First-principles data

[vdW-DF2] As₂Cu₂LaSr (P3̄m1, trigonal): density of states within about 0.4 eV of the Fermi level = 0.341 states/eV per atom
[PBEsol] Ga₂Se₅ (I4/m, tetragonal), Sn_Ga center, 1 in 8: substitution energy = 1.24 eV
[PET-MAD-S 1.6 (machine-learned potential)] HfMgPt₂Sb₂ (I4̄2d, tetragonal): elastic constant C44 = 47.09 GPa, Poisson's ratio (Hill average) = 0.341, longitudinal speed of sound in a polycrystal = 3.867 km/s, transverse speed of sound in a polycrystal = 1.899 km/s, elastic Debye temperature = 229.1 K
[r2SCAN] HfZrMoRh (P4mm), Ag substituting for Rh, 1 in 8: substitution energy = 1.66 eV
[LDA+U] macedonite (PTO), substitutional vanadium impurity at the Ti site, 8.33% V: net spin moment of the cell = 1 μB, largest spin moment on one atom = 0.975 μB
[SG4] Ag₄S₂Se₃Te (Cm, monoclinic): density of states within about 0.4 eV of the Fermi level = 0.382 states/eV per atom, energy of mixing from Ag2Te2S and Ag2Se2S in the C2/m structure = -6.271 meV/atom
[PBEsol] CoFeNi₃ (100) surface (I4mm, tetragonal), 3.7 Å film: net magnetic moment = 1.36 μB/atom
[HSE06] Ca₂MgO₃ (112̄0) surface (P3̄m1, trigonal), 6.5 Å film: theoretical smallest direct gap = 3.562 eV
[PBEsol] CaLa₄Te₅ (I4/mmm, tetragonal), neutral La_Te center (next to 4 Ca and 2 La), 50-atom cell, from the pure elements: formation energy = 5.76 eV
[optB88-vdW] Mo₂NbSe₈Ti (Pmm2, orthorhombic): density of states within about 0.4 eV of the Fermi level = 0.608 states/eV per atom
[rev-vdW-DF2] Ge₂Ir (Fm3̄m, cubic), Sb_Ge center, 1 in 16: density of states within about 0.4 eV of the Fermi level = 0.414 states/eV per atom
[r2SCAN] Ir₃Mg₂Ta₂ (R3̄m, rhombohedral), Ag_Ir center (11-fold site), 1 in 12: density of states within about 0.4 eV of the Fermi level = 0.360 states/eV per atom
[r2SCAN] AlAsIn₄Sb₄ (Cm, monoclinic): volume = 32.7 Å³/atom
[r2SCAN] Ag₂AlF₆K (R3̄, rhombohedral): lattice constant a = 5.965 Å, lattice constant c = 13.94 Å
[r2SCAN] Mo₂NbW (P4/mmm, tetragonal), neutral Mo_Nb center, 32-atom cell, from the pure elements: formation energy = 0.28 eV
[HSE06] GeNiTa₂ (010) surface (P2₁/m, monoclinic), 5.4 Å film: electron affinity = 4.13 eV
[HISS] MgTe₃Zn₂ (Cmc2₁, orthorhombic): theoretical band gap = 2.77 eV
[r2SCAN] Co₈NiZr₃ (Cm, monoclinic), neutral Vac_Co center (site 3 of 4), 36-atom cell: mean outward shift of the defect site's first shell of neighbours = -0.015 Å, largest shift of a host atom = 0.095 Å
[optB86b-vdW] Mn2FeGa (Fm-3m): density of states within about 0.4 eV of the Fermi level = 1.039 states/eV per atom, spin polarisation near the Fermi level = 28.13 %, largest spin moment on one atom = 2.570 μB
[PBEsol] HgSTe₃Zn₃ (Amm2, orthorhombic), neutral Vac_Te center (next to 4 Zn), 32-atom cell: theoretical widest gap near the Fermi level = 0.227 eV, theoretical gap between filled and empty levels = 0.227 eV
[r2SCAN] AlAu₂BaGa (I4̄m2, tetragonal): lattice constant a = 4.490 Å, lattice constant c = 11.54 Å
[r2SCAN] AlGaNP (P4̄m2, tetragonal): lattice constant a = 3.507 Å, lattice constant c = 9.838 Å
[HSE06] BaCoO₆SrW (F4̄3m, cubic), neutral Vac_W center, 40-atom cell (remark: not the ground state): net spin moment of the cell = 12 μB, largest spin moment on one atom = 2.737 μB
[GAM] Co₂Fe₃Ni₃ (110) surface (P4mm, tetragonal), 8.6 Å film: net magnetic moment = 1.78 μB/atom
[HISS] Ba2ThAg2Se5 (C2/m), (010) surface, 4.3 Å film (remark: doubtful: it includes the strain energy of another functional's geometry): surface energy = 0.50 J/m2
[r2SCAN] AlAu (001) surface (P4/nmm, tetragonal), 10.5 Å film: mean distance to the nearest neighbour = 2.552 Å, distance between the film's outermost nuclei = 8.437 Å, shortest distance between two atoms = 2.487 Å
[EV93] AsPSr₂Zn, (100)-cut slab, about 14 Å thick (on the ordered crystal's own axes): ionization energy = 2.76 eV
[MACE-MPA-0 (machine-learned potential)] Al₈CaMn₄ (I4/mmm, tetragonal), neutral Vac_Mn center, 26-atom cell, from the pure elements: formation energy = 1.41 eV
[PET-OMat-S+D3(BJ) (machine-learned potential)] As₅Ga₇Sb₂ (Cm, monoclinic), Te_Sb center (site 1 of 2), 1 in 6: substitution energy = -0.16 eV
[HSEsol] Co₄GaMn₃ (I4/mmm, tetragonal): theoretical band gap = 0.00 eV
[optB86b-vdW+SOC] Ni3Fe (P63/mmc): net magnetic moment = 1.14 μB/atom; vs measured: Fe0.25Ni0.75 (Pm-3m): saturation moment per atom 1.22 μB (single crystal, 300 K, atomically ordered, volume magnetization)
[MS1] Ba2HoTaO6 (Fm-3m): largest spin moment on one atom = 3.885 μB